Simulation summary

1. Pca2_1 Hf0.5Zr0.5O2(001) ferroelectric capacitor with CoAl(110) top and bottom electrodes in short circuit, 8 cation planes thick, ordered alloy, CsCl-type CoAl strained to fit the film, abrupt single-domain model, polarization counted from cubic fluorite, polarized from bottom to top, with one O vacancy in the outermost layer at the top interface, one per 79 Å², neutral cell: r²SCAN+rVV10 (remark: not checked against measurements; the electrode is strained by up to 6.9%; the defect may be spread over several sites) vacancy–Zr NN distance in the optimized structure 2.41 angstrom, vacancy–O NN distance in the optimized structure 1.69 angstrom, vacancy–Hf NN distance in the optimized structure 1.78 angstrom, vacancy–Al NN distance in the optimized structure 2.53 angstrom
2. P63mc phase of GaN incorporating 1.2×10²¹ Bi atoms per cm³ in place of 2.78% of its N atoms, without spin-orbit coupling, periodic arrangement of neutral dopant atoms, undoped bulk r2SCAN cell dimensions: TASK on r²SCAN geometries (remark: not checked against measurements) calculated mean energy of the lowest impurity band in the gap above the valence band edge 0.99 eV, calculated low-energy edge of the first impurity band in the forbidden gap, referenced to the valence band edge 0.71 eV, calculated top of the lowest impurity band in the band gap, measured from the valence band maximum 1.64 eV, occupancy of the lowest-energy impurity band lying in the gap 100 %, fraction on Bi of the lowest impurity band in the gap 35 %, bismuth-neighbour weight of the lowest impurity band in the gap 19 %
3. hafnium zirconate (Pc), aluminum–aluminum complex (Al_Zr–Al_Zr), polar orthorhombic phase, Hf and Zr in alternate (001) planes, charge -1, spin 1/2, about C1 symmetry, nucleus: Zr with 7 O at 2.04 to 2.32 Å, 3.55 Å from the atom with the most spin: HSE06 (remark: this charge is never the stable one) ⁹¹Zr nuclear quadrupole coupling constant (NQCC) -21.2 MHz, electric field gradient asymmetry parameter 0.69, net spin within the atom's Voronoi cell 0.001 electrons, Ns↑ − Ns↓ in the atom's PAW sphere -0.001 electrons
4. 4H-SiC (P63mc), vanadium (V, which isn't a vacancy) on Si's site next to a vacancy of C, 4H polytype, charge 0, spin 1/2, on the hexagonal site of C and the hexagonal site of Si, about Cs symmetry, nucleus: C with 3 Si at 1.86 to 1.89 Å and 1 V at 2.05 Å, 2.05 Å from the atom with the most spin, mean of 2 alike: r²SCAN on HSE06 geometries net spin within the atom's Voronoi cell -0.012 electrons
5. SiCl4* on TaSi2(10-12) (Si-terminated) with 6.5 I per nm² pre-adsorbed, supercell area of 1.53 nm²: RPBE//rev-vdW-DF2 (remark: the same calculation in rev-vdW-DF2 missed its lab check on clean surfaces; the surface itself rearranges; an adsorbed state may be short-lived; the search may have missed a lower arrangement of the layer) adsorption energy (negative values indicate binding) 0.17 eV, change in adsorbate binding energy from the clean surface (positive = weakened, negative = strengthened) -0.06 eV
6. bare Rh(111), Cl atom (bonded to Si, and to Rh of the surface; one of 2 alike) of intact adsorbed SiMe2Cl2, coverage 1.01 per nm²: PBEsol ΔSCF on r²SCAN+rVV10 geometries (remark: its lab check passed, but had no case like this; at best metastable, as a reacted form is lower) Cl 2p3/2 core-level binding energy relative to EF (calibrated against one experimental peak) 199.98 eV
7. the reactant complex of the gas-phase ligand exchange Al(CH3CH(CH3)O)(CH3)2 + SiCl(CH3)3 → Al(CH3CH(CH3)O)(CH3)Cl + Si(CH3)4, singlet: PBE0-D3(BJ)//ωB97X-D3(BJ) (remark: not checked against measurements) ΔH_298 with respect to the isolated reactants -39.3 kJ/mol
8. interstitial H in amorphous Ga-Zn-O with an Ga/Zn atomic ratio of 1/1, averaged over 7 sites with Ga1Zn1 surroundings: HSE06 (remark: a learned potential made the glass; probably too shallow; leaves out levels buried in the valence band) EKS − E_CBM for the occupied H level, q = -1 -2.45 eV
9. BN (F-43m), Cu on B's site, charge 0, spin 1, about C2v symmetry, nucleus: Cu with 4 N at 1.79 to 1.82 Å, part of the defect and with the most spin: HSE06 (remark: transition-metal guests' couplings missed their lab check; much of the isotropic part may be the PAW potential's error; the orbital term is left out, and may be large) ⁶³Cu isotropic hyperfine constant -203 MHz
10. a regular Hf-O bond near the interface of monoclinic HfO2(001) on amorphous SiO2, 0.3 Å into the monoclinic HfO2 from interface 1, total charge 0, reaction: Hf-O + H2S → Hf-SH + H-O: HSE06 (remark: one path at one site in one model; not checked against measurements) ETS − EIS 0.72 eV, reverse energy barrier 0.55 eV, reaction energy, ΔE 0.17 eV
11. [Co(C3H4N2)3(H2O)3]²⁺(aq), octahedral, quartet, ligand bound by 3 ring N, protonated at ring N ×3; ligand, in any protonation state: imidazole: ωB97M-V/SMD//B3LYP-D4 with no outer waters IAO charge on Co 1.39 e, mean intrinsic atomic orbital charge per imidazole ligand 0.13 e, average H2O ligand charge (IAO) 0.08 e, IAO charge on the most positive H 0.426 e, integrated spin density on Co 2.77
12. initially bare Si(100), with buckled dimers (p(2×2)), then modified (added HF: 6.8 per nm²), recoil ejection of H from the surface, kick along the outward normal to the H atom, which has 1 H-Si bond to the surface and lies 1.88 Å below the highest atom, 1.18 nm² cell at 0 K, one trajectory after a recoil of 3.729 eV: r²SCAN molecular dynamics kinetic energy of H along the surface normal at t = 42.91 fs 0.14 eV, kinetic energy of H along the surface normal at t = 53.41 fs 0.14 eV, kinetic energy of H along the surface normal at t = 62.41 fs 0.14 eV
13. amorphous In-Ga-Zn-O (In:Ga:Zn = 3:1:1), O atom (neighbours Zn at 1.93 Å (which has 4 O), In at 2.10 Å (5 O), In at 2.18 Å (6 O), In at 2.22 Å (6 O)), defect-free, melt-quenched sample 5: r²SCAN (remark: not checked against measurements; a learned potential made the glass) initial-state O 1s core-level binding energy shift relative to the O average in the defect-free film 0.25 eV
14. aluminium nitride, scandium–silicon complex (Sc_Al–Si_Al), charge 0, spin 1/2, about C1 symmetry, nucleus: Si with 4 N at 1.71 to 1.79 Å, part of the defect, 3.18 Å from the atom with the most spin: PBEsol on HSE06 geometries (remark: the isotropic part lacks core polarization) ²⁹Si isotropic hyperfine coupling constant -50.2 MHz, axial spin-dipolar term b of the ²⁹Si A-tensor (A∥ = a_iso + 2b) -1.56 MHz
15. amorphous In-Ga-Zn oxide (In:Ga:Zn = 3:1:2), O atom (neighbours Zn at 2.03 Å (which has 3 O), In at 2.15 Å (5 O), Zn at 2.16 Å (4 O), In at 2.26 Å (5 O); 2.55 Å from the defect) at an O vacancy holding one H (charge -1; as H on metal; the missing O was bonded to 1 In and 3 Zn; nearest metals Zn at 1.7 Å, Zn at 1.9 Å, In at 2.0 Å, Zn at 2.1 Å and Zn at 3.3 Å): r²SCAN ΔSCF (remark: not checked against measurements; a learned potential made the glass; it may ionize in a larger cell; metals trap two of the electrons, and in HSE06 such forms are almost never as stable as charge +1; without the cell's charged background, about 0.2 eV higher per unit of positive charge) O 1s core-level shift (CLS) from the mean O binding energy in the pristine film -0.31 eV
16. amorphous Si3N4 substrate covered with NH2 at 4.3 per nm² and NH at 4.3 per nm², etch step (*N)SiF3 + HF(g) + HF(g) → *NH + HF(g) + SiF4(g) (HF breaking the last Si-N back bond, with a second HF as the proton's relay; once the site has reacted with 2 HF; the site also has a dative bond to *NH2), pentacoordinate Si, starting bonds 1.61/1.61/1.63 Å to F and 1.73/2.15 Å to N, dissociation of the 1.73 Å bond, 1.16 nm² per cell: HSE06-D3(BJ)//r²SCAN+rVV10 with a ωB97M-V cluster correction (remark: r2SCAN+rVV10 missed its lab check on barriers; a barrierless path may exist; a higher saddle may lie on the way; its edge-sharing tetrahedra may be unusually reactive; one patch of a glass that a learned potential made; one site of one small amorphous model; the relay never takes the proton; the saddle covers only part of the step; the surface is metastable, as it has a lower form) ΔE‡ relative to the adsorbed reactants 1.59 eV, E(TS) − E(separated reactants) 0.19 eV, reverse activation barrier measured from an intermediate state 1.85 eV
17. Ni2Al3 (P-3m1), Mg migration by the vacancy mechanism, starting from Mg on Ni's site and a vacancy of Ni, whose lowest pair has Mg moved to Al's site: PBEsol on r²SCAN geometries (remark: the same calculation in r2SCAN missed its lab check; an upper bound) Q at fixed vacancy concentration 1.88 eV
18. the gas-phase ion-pair formation e⁻ + Se(OH)(OtBu) → Se(OH)⁻ + OtBu⁺ (rearranged) + e⁻: PBE0-D3(BJ)//ωB97X-D3(BJ) (remark: not checked against measurements) 0 K thermochemical limit for the reaction 6.63 eV
19. aqueous cleavage of the Si-O bond of Si(CH3)2-O in the ring Si(CH3)2O(SiH2O)3 (a cluster model of a low-k organosilicate) by HF with H3O⁺, 3 more waters included explicitly, 1 mol dm⁻³ etchant with its components already associated, proceeds directly with no adduct: LC-ωPBE-D3(BJ)/SMD//B3LYP-D4 (remark: this method missed its lab check; the change with temperature is unreliable) log10 of the per-bond transition state theory rate in s⁻¹ at 80 °C with 1 M preformed etchant complex -2.0
20. monoclinic gallia, iron–magnesium complex (Fe_Ga–Mg_Ga), charge 0, spin 2, on the Ga site with 6 O at a mean 2.00 Å and the Ga site with 6 O at a mean 2.00 Å, about C1 symmetry, nucleus: Mg with 6 O at 1.99 to 2.16 Å, part of the defect, 3.05 Å from the atom with the most spin: PBEsol on HSE06 geometries (remark: the isotropic part lacks core polarization) isotropic HFCC of magnesium-25 -0.71 MHz, ²⁵Mg axial hyperfine parameter b (A∥ = a + 2b) -0.22 MHz
21. bare monoclinic HfO2(-111), C atom (bonded to 3 H and O) of intact adsorbed SiMe3(OMe), coverage 0.76 per nm²: HSE06 ΔSCF on r²SCAN+rVV10 geometries (remark: not checked against measurements) core-level C 1s binding-energy shift relative to C bonded to 3 H and O in gaseous SiMe3(OMe) -0.09 eV
22. amorphous GeS2 network, reaction S-S + H2O → S-OH + H-S of one molecule with one S-S bond, d(S–S) = 2.05 Å for a single typical bond, attacked S: 1 S, 1 Ge, leaving S: 1 S, 1 Ge, 101° to the bond: transition-state theory on r²SCAN+rVV10 (remark: not checked against measurements; a learned potential made the glass; may be several orders of magnitude too high; the highest of 2 saddles; no tunnelling or back reaction) log10 of the rate constant in s⁻¹ from the pre-reaction complex at 25 °C -34.1, log10 per-bond rate (s⁻¹, equilibrated with 1 bar of gas, 25 °C) -35.1
23. moly disilicide (I4/mmm), 0.2 at% Si above stoichiometry: r²SCAN + dilute-defect thermodynamics (remark: this method missed its lab check on diffusion in compounds; uses lower magnetic states in which it wasn't relaxed; may not be converged with the cell's size) Arrhenius activation energy of D⊥c for the Mo antisite-vacancy pair at 300 °C, including defect formation and migration 11.76 eV
24. vapor-phase conversion of Ti(CH3)2F2 and Al(CH3)3 into Ti(CH3)3F and Al(CH3)2F by exchange of ligands: collision-limit rate theory on PW6B95-D3(BJ)//ωB97X-D3(BJ) (remark: not checked against measurements; no saddle was found, and the real rate may be far lower) log10 of the upper-bound bimolecular rate constant in cm³/(molecule·s) at 100 °C (high-pressure limit) -11.4, log10 of the upper-bound bimolecular rate constant in cm³/(molecule·s) at 200 °C (high-pressure limit) -10.8, log10 of the upper-bound bimolecular rate constant in cm³/(molecule·s) at 300 °C (high-pressure limit) -10.4, log10 of the upper-bound bimolecular rate constant in cm³/(molecule·s) at 400 °C (high-pressure limit) -10.2